Computed values

Crystal	Symmetry	Case	Theory	Remark	Result
Zn3S2Se	Imm2	ε_biax = -1% in the (010) plane	revPBE	-	energy relative to the unstrained cell 1.224 meV/atom; mean in-plane stress, positive in tension -1.104 GPa
Zr4CN3	R-3m	ε_biax = +0.75% in the (10-10) plane	PET-OMAD-S (machine-learned potential)	-	energy relative to the unstrained cell 1.787 meV/atom; mean in-plane stress, positive in tension 3.173 GPa
In2Ga3AlP6	Cm	-3% uniaxial strain parallel to [010]	GFN1-xTB (tight binding)	-	energy relative to the unstrained cell 6.731 meV/atom; uniaxial stress, positive in tension -3.137 GPa
ordered Ge0.25Si0.75	P-4m2	ε_biax = +2.4% in the (100) plane	DFT-PBE	-	energy relative to the unstrained cell 13.86 meV/atom; mean in-plane stress, positive in tension 4.219 GPa
awaruite (FeNi3)	-	ε_biax = +2% in the (001) plane	CHGNet 0.3.0 (machine-learned potential)	-	energy relative to the unstrained cell 2.239 meV/atom; mean in-plane stress, positive in tension 1.573 GPa
B1 rubidium chloride	-	ε_biax = -1.5% in the (001) plane	DFT-PBEsol	-	energy relative to the unstrained cell 2.556 meV/atom; mean in-plane stress, positive in tension -0.729 GPa
Na2Li3F5	I4/mmm	-1.5% biaxial strain in the (001) plane	DFT-PBEsol	-	energy relative to the unstrained cell 1.809 meV/atom; mean in-plane stress, positive in tension -1.929 GPa
ordered Sn0.5Ge0.25Si0.25	C2/m	ε_biax = +4.5% in the (100) plane	DFT (LDA)	-	energy relative to the unstrained cell 40.94 meV/atom; mean in-plane stress, positive in tension 5.124 GPa
ordered HgS0.5Se0.5	P3m1	(0001) in-plane biaxial strain of +3%, no out-of-plane cell relaxation	DFT-PBE	-	energy relative to the unstrained cell 17.58 meV/atom; mean in-plane stress, positive in tension 2.974 GPa
HgZnSe2	R3m	+1.6% biaxial strain in the (11-20) plane	PET-MAD-S 1.6 (machine-learned potential)	-	energy relative to the unstrained cell 3.983 meV/atom; mean in-plane stress, positive in tension 1.474 GPa
Mo2N (dimolybdenum nitride)	R-3m	ε_biax = -2.25% in the (0001) plane	DFT-PBE	doubtful	energy relative to the unstrained cell 21.02 meV/atom
RuRh	P2/m	ε_biax = +2.25% in the (010) plane	DFT (LDA)	doubtful: it includes the strain energy of another functional's geometry	energy relative to the unstrained cell 67.79 meV/atom
Al4SbAs3	P-43m	+0.75% biaxial strain in the (001) plane	MACE-MPA-0+D3(BJ) (machine-learned potential)	-	energy relative to the unstrained cell 0.718 meV/atom; mean in-plane stress, positive in tension 0.633 GPa
TaNbAl6	C2/m	+1.2% biaxial strain in the (001) plane	PET-MAD-S 1.6 (machine-learned potential)	-	energy relative to the unstrained cell 3.752 meV/atom; mean in-plane stress, positive in tension 3.062 GPa
ordered Mg0.5Zn0.5GeO3	R3	ε_biax = +1.5% in the (0001) plane	DFT-PBEsol	-	energy relative to the unstrained cell 5.413 meV/atom; mean in-plane stress, positive in tension 6.227 GPa
MoReS2Te2	Imm2	+2% biaxial strain in the (010) plane, other dimensions held	DFT-r2SCAN	-	energy relative to the unstrained cell 8.853 meV/atom; mean in-plane stress, positive in tension 3.059 GPa
ordered MoS0.5Se1.5	P3m1	(0001) in-plane biaxial strain of +2%, no out-of-plane cell relaxation	PET-OMAD-S+D3(BJ) (machine-learned potential)	-	energy relative to the unstrained cell 11.48 meV/atom; mean in-plane stress, positive in tension 4.880 GPa
B2 MgTl	Pm-3m	(001) in-plane biaxial strain of +1.5%, no out-of-plane cell relaxation	DFT-PBEsol	doubtful	energy relative to the unstrained cell 2.886 meV/atom
ScInGa2O6	R3	+1.5% shear strain between [1-100] and [11-20]	DFT-PBEsol	-	energy relative to the unstrained cell 0.606 meV/atom; shear stress 1.198 GPa
hcp Zn	P63/mmc	+2% uniaxial strain along [0001]	PET-OMat-S (machine-learned potential)	-	energy relative to the unstrained cell 0.221 meV/atom; uniaxial stress, positive in tension 0.242 GPa
CuPt-ordered InGaSb2	R3m	+2.4% biaxial strain in the (0001) plane	TPSS	-	energy relative to the unstrained cell 9.443 meV/atom; mean in-plane stress, positive in tension 1.921 GPa
Cd4Se3Te	P3m1	+2.4% biaxial strain in the (0001) plane, other dimensions held	DFT (LDA)	-	energy relative to the unstrained cell 12.46 meV/atom; mean in-plane stress, positive in tension 2.722 GPa
SiO2	P213	+2.4% uniaxial strain along [110], other dimensions held	BKS (force field)	-	energy relative to the unstrained cell -1.262 meV/atom; uniaxial stress, positive in tension 1.078 GPa
PdPtSi2	P21/m	-1% uniaxial strain along [010]	PET-OMat-S (machine-learned potential)	-	energy relative to the unstrained cell 0.576 meV/atom; uniaxial stress, positive in tension -1.190 GPa